Formula	Symmetry	Theory	Average distance between Ga and its 7 nearest neighbours [Å]
orthorhombic RbScGaF7 (rubidium scandium gallium fluoride)	#38	r2SCAN	2.003